Simulation summary

At the TM level, a neutral titanium-site vacancy in TiAl₅ (Cmmm) (supercell of 36 atoms) shows a density of states within about 0.4 eV of the Fermi level of 0.512 states/eV per atom. According to r²SCAN, a substitutional lithium impurity at the palladium site in PdCu₂Sn₂ (P6̄m2) (1 out of 6) has a lattice constant a of 4.422 Å, a lattice constant c of 5.262 Å, a mean distance from the doped site to its 11 nearest neighbours of 2.701 Å and a change in volume per atom of -0.990 %. At the HSE06 level, YPt₂Pd₃ (R3̄m) shows a density of states within about 0.4 eV of the Fermi level of 0.427 states/eV per atom. At the HLE16 level, Te substituting for Ta in M-YTaO4 (C2/c) (1 in 4) shows a net spin moment of the cell of 0.996 μB and a largest spin moment on one atom of 0.211 μB. According to PBEsol, a neutral Au interstitial in Ca2Pt3AuGe4 (P-4m2) (30-atom cell, from the pure elements) has a formation energy of 1.69 eV. At the r²SCAN level, the (112̄0) facet of NaYTl₂Cl₆ (R3̄) (11.3 Å thick layer) shows a calculated smallest direct gap of 4.123 eV. At the PET-OMat-S (machine-learned potential) level, Ba4CrCuF12 (C2/m) (remark: doubtful: the cell and its end members may not have kept one structure) shows an energy of mixing from Ba2CuF6 and Ba2CrF6 in the Cmce structure of -53.49 meV/atom. According to HSE06, KLaSiSe₄ (P2₁) has a calculated widest gap near the Fermi level of 3.131 eV and a calculated gap between filled and empty levels of 3.131 eV. According to r²SCAN, the (100) facet of Ti₆RuFe (I4/mmm) (6.3 Å thick layer) has a surface energy of 2.09 J/m². According to PBEsol, the (100) facet of CsPb₂Cl₅ (Immm) (6.5 Å thick layer) has a surface energy of 0.22 J/m². According to r2SCAN+rVV10, Co substituting for Cu in PdCu4Sb (F-43m) (1 in 16) has a density of states within about 0.4 eV of the Fermi level of 0.422 states/eV per atom, a spin polarisation near the Fermi level of -5.32 %, a net spin moment of the cell of 1.918 μB and a largest spin moment on one atom of 1.922 μB. According to PBEsol, the (100) facet of MnPt₇Ge₂ (I4/mmm) (3.9 Å thick layer) (remark: doubtful) has a density of states within about 0.2 eV of the Fermi level of 0.602 states/eV per atom.